α-cristobalite SiO2(101) with 4.9 single silanols per nm², surface O atom (bonded to H and Si, and to In of the adsorbate; donating an H bond to O; 0.1 Å below the adsorbate-free surface's top heavy atom) beside the adsorbed product of the step O-InCl2* + Sb(SiMe3)3 → O-InCl(Sb(SiMe3)2)* + SiMe3Cl (earlier: InCl3 monomer binds at O-H and loses Cl as HCl), coverage 0.61 per nm² | r2SCAN on r2SCAN+rVV10 geometries (remark: the product may have lower forms; less sure, as electrons probably drifted into a level that the hole pulls down) | final-state Bader charge of O, including the core-hole charge -0.92 e
sapphire (Al2O3), zirconium substitutional on aluminum adjacent to a carbon substitutional on oxygen, charge +1 | r²SCAN | q_Bader(O) for one atom 3.2 Å from the defect center -1.67 e | q_Bader(O) for one atom 3.5 Å from the defect center -1.68 e | mean Bader charge on 2 O atoms at 3.7 Å from the defect centre -1.67 e | q_Bader(O) for one atom 4.3 Å from the defect center -1.67 e | q_Bader(O) for one atom 4.6 Å from the defect center -1.67 e | q_Bader(O) for one atom 5.4 Å from the defect center -1.67 e
clean m-HfO2(001), O atom (in C3H7O; bonded to C, and to Hf of the surface; accepting an H bond from O) of reacted iPrOH (split into C3H7O (on Hf) and H (on O)), coverage 0.95 per nm² | r2SCAN on r2SCAN+rVV10 geometries (remark: the surface is metastable, as it has a lower form; other products may be lower) | Q_Bader of O (ground state) -1.23 e | final-state Bader charge of O, including the core-hole charge -0.72 e | Bader electrons gained by the adsorbate upon core-hole creation (overestimates the charge transfer) 0.28
cubic Y2O3, fluorine substitutional on oxygen adjacent to a fluorine substitutional on oxygen, charge 0 | r²SCAN | q_Bader(O) for one atom 5.5 Å from the defect center -1.46 e
monoclinic Ga2O3, nitrogen substitutional on oxygen adjacent to a magnesium substitutional on gallium, charge 0, on the O site with 3 Ga at 1.84 to 1.94 Å and the Ga site with 6 O at 1.94 to 2.07 Å | r²SCAN | mean net Bader charge of 2 oxygen atoms located 2.2 Å from the center of the defect (algebraically lower of 2 site types there) -1.33 e | Bader charge on a single O atom at 2.2 Å from the defect centre, the higher of 2 distinct values there -0.94 e | mean Bader charge on 2 O atoms at 2.4 Å from the defect centre -1.35 e | mean Bader charge on 2 Ga atoms at 2.6 Å from the defect centre 1.83 e | mean Bader charge on 2 Ga atoms at 3.0 Å from the defect centre 1.89 e | q_Bader(O) for one atom 3.0 Å from the defect center -1.35 e
rock-salt MgO, silver substitutional on magnesium, charge -1 | r²SCAN | mean Bader charge on 6 O atoms at 2.3 Å from the defect centre -1.60 e | mean Bader charge on 9 Mg atoms at 3.0 Å from the defect centre 1.67 e | mean Bader charge on 2 Mg atoms at 4.3 Å from the defect centre 1.66 e
sandwich of non-crystalline Al2O3 between molybdenum (110) slabs enriched in oxygen by 6.2 atoms per nm², O atom (bonded to 3 Mo at 2.07 to 2.18 Å; 3.3 Å from the defect's centre; 1.3 Å outside the electrode's outer plane) at Ti on Al's site (2.3 Å into the amorphous Al2O3 from the electrode's outer plane) in a stack | r²SCAN (remark: one small model of the interface; the stack has a lower, rebuilt form; includes a wider rearrangement of the stack; atoms move off their sites) | topological (Bader) charge of O in the ground state -1.23 e
bare monoclinic ZrO2(-111), O atom (bonded to O and 2 Zr of the surface) of adsorbed atomic O, coverage 0.75 per nm² | r2SCAN on r2SCAN+rVV10 geometries | Q_Bader of O (ground state) -0.63 e
hydroxylated hexagonal La2O3(0001) (10.0 OH/nm²), surface O atom (bonded to 3 La, and to Hf of the adsorbate; 0.3 Å below the adsorbate-free surface's top heavy atom) beside the adsorbed product of the step O-H* + O-Hf(C5H5)(NMe2)2* → (O)2Hf(C5H5)(NMe2)* + HNMe2 (earlier: HfCp(NMe2)3 binds at O-H and loses NMe2 as HNMe2), coverage 0.83 per nm² | r2SCAN on r2SCAN+rVV10 geometries (remark: one of several forms of this termination; the surface is metastable, as it has a lower form; the product may have lower forms) | Q_Bader of O (ground state) -1.31 e
bare TiN(100) surface, O atom (bonded to C and Si) of intact adsorbed Si(OEt)4, coverage 0.86 per nm² | r2SCAN on r2SCAN+rVV10 geometries | Q_Bader of O (ground state) -1.39 e
hydroxylated rutile SnO2(110) slab, 4.7 terminal OH and 4.7 μ-OH per nm², surface O atom (bonded to 2 Sn, and to Al of the adsorbate; 0.7 Å below the adsorbate-free surface's top heavy atom) beside the adsorbed product of the step O-H* + AlMe3 → O-AlMe2* + CH4, coverage 0.78 per nm² | r2SCAN on r2SCAN+rVV10 geometries (remark: the product may have lower forms) | Q_Bader of O (ground state) -1.40 e | final-state Bader charge of O, including the core-hole charge -0.85 e
HfZrO4 (hafnium zirconium oxide) (space group No. 7), silicon substitutional on hafnium adjacent to a lanthanum substitutional on zirconium, polar orthorhombic phase, Hf and Zr in alternate (001) planes, charge -1 | r²SCAN | q_Bader(O) for one atom 1.1 Å from the defect center -1.51 e | Bader charge on a single O atom at 2.1 Å from the defect centre, the lower of 2 distinct values there -1.51 e | Bader charge on a single O atom at 2.1 Å from the defect centre, the higher of 2 distinct values there -1.31 e | q_Bader(O) for one atom 2.4 Å from the defect center -1.51 e | q_Bader(O) for one atom 3.0 Å from the defect center -1.33 e | q_Bader(O) for one atom 3.1 Å from the defect center -1.35 e
tetragonal ZrSiO4 (space group No. 141), hydrogen interstitial defect adjacent to a fluorine substitutional on oxygen, charge 0, atom: O with 1 Si at 1.65 Å and 2 Zr at 2.11 to 2.17 Å, 2.2 Å from the defect | r²SCAN | QTAIM atomic charge of O in the ground state -1.45 e | change in O Bader charge relative to the perfect crystal 0.03 e
adsorbate-free Ir(111), O atom (bonded to C and Ir; one of 3 alike) of intact adsorbed Ir(acac)3, coverage 0.63 per nm² | r2SCAN on r2SCAN+rVV10 geometries | Q_Bader of O (ground state) -1.10 e | difference between the highest and lowest initial-state O 1s shifts of like atoms 0.34 eV
bixbyite In2O3 (space group No. 206), titanium substitutional on indium adjacent to a silicon substitutional on indium, charge +2, on the In site with 6 O at 2.13 to 2.23 Å, atom: O with 1 Si at 1.69 Å and 2 In at 2.33 to 2.47 Å, 1.7 Å from the defect | r²SCAN | QTAIM atomic charge of O in the ground state -1.49 e | change in O Bader charge relative to the perfect crystal -0.20 e
orthorhombic Hf0.5Zr0.5O2 sandwiched between two TiN(111) electrodes with 5.6 extra O/nm², O atom (bonded to 2 Hf at 2.10 to 2.29 Å and 3 Ti at 2.14 to 2.40 Å; 3.3 Å from the defect's centre; 1.5 Å outside the electrode's outer plane that the polarization points towards) at F on O's site (3.8 Å into the orthorhombic Hf0.5Zr0.5O2 from the electrode's outer plane that the polarization points towards) in a stack | r²SCAN (remark: one small model of the interface; the oxide has a head-to-head domain wall) | topological (Bader) charge of O in the ground state -1.45 e
zircon-type HfSiO4, titanium substitutional on hafnium adjacent to an aluminum substitutional on silicon, charge -1 | r²SCAN | q_Bader(O) for one atom 0.5 Å from the defect center -1.32 e | q_Bader(O) for one atom 2.3 Å from the defect center -1.46 e | q_Bader(O) for one atom 2.4 Å from the defect center -1.46 e | q_Bader(O) for one atom 2.7 Å from the defect center -1.45 e | q_Bader(Hf) for one atom 2.7 Å from the defect center 2.73 e | mean Bader charge on 4 O atoms at 2.8 Å from the defect centre -1.44 e
argutite (GeO2), oxygen vacancy adjacent to an antimony substitutional on germanium, charge +1 | r²SCAN (remark: the vacancy's electrons may be shared out unevenly) | mean Bader charge on 3 O atoms at 2.9 Å from the defect centre -1.28 e | mean Bader charge on 2 O atoms at 3.3 Å from the defect centre -1.27 e | q_Bader(O) for one atom 3.5 Å from the defect center -1.27 e | q_Bader(Ge) for one atom 3.8 Å from the defect center 2.59 e | q_Bader(O) for one atom 4.1 Å from the defect center -1.30 e | q_Bader(O) for one atom 4.4 Å from the defect center -1.31 e
bare InP(110) surface, O atom (bonded to O, and to P of the surface) of intact adsorbed O2, coverage 0.68 per nm² | r2SCAN on r2SCAN+rVV10 geometries (remark: a bond of the surface opens) | Q_Bader of O (ground state) -0.83 e
pristine β-Si3N4(0001), O atom (in CO; bonded to C) of reacted Mo(CO)6 (split into C5MoO5 (on N and Si) and CO (on N and Si)), coverage 0.67 per nm² | r2SCAN on r2SCAN+rVV10 geometries (remark: the surface is metastable, as it has a lower form; other products may be lower) | Q_Bader of O (ground state) -1.14 e
hexagonal SiC (space group No. 186), substitutional O on the C site at the (6,2) double Shockley stacking fault on the (0001) plane, 4H polytype, Zhdanov numbers counted towards the Si face, charge 0 | r²SCAN | Q_Bader(O), site nearest the fault plane -1.72 e | nearest-neighbour distance of O at the site closest to the fault plane 1.876 Å | Bader charge on O in the bulk-like region far from the fault -1.70 e | O nearest-neighbour distance far from the fault plane 1.674 Å | V_rel (far from the fault) 2.8 Å³
bare Cu2O(111) surface, O atom (bonded to H and C; donating an H bond to O) of intact adsorbed acetic acid, coverage 0.81 per nm² | r2SCAN on r2SCAN+rVV10 geometries (remark: another termination may be more stable; the surface is metastable, as it has a lower form; includes a rearrangement of the slab; less sure, as electrons probably drifted into a level that the hole pulls down) | final-state Bader charge of O, including the core-hole charge -0.73 e | Bader electrons gained by the adsorbate upon core-hole creation (overestimates the charge transfer) 0.25
a-InGaZnO4 (6.9 OH/nm²), O atom (in a molecule with no bond to the surface; bonded to H and O; donating an H bond to O; one of 2 alike) of intact adsorbed H2O2, coverage 0.86 per nm² | r2SCAN on r2SCAN+rVV10 geometries (remark: one small patch, and a learned potential made the glass; the surface is metastable, as it has a lower form) | Q_Bader of O (ground state) -0.73 e | difference between the highest and lowest initial-state O 1s shifts of like atoms 0.28 eV
bare Pd(111), O atom (bonded to 3 Pd of the surface) of adsorbed atomic O, coverage 0.95 per nm² | r2SCAN on r2SCAN+rVV10 geometries | Q_Bader of O (ground state) -0.70 e | final-state Bader charge of O, including the core-hole charge -0.61 e | Bader electrons gained by the adsorbate upon core-hole creation (overestimates the charge transfer) 0.91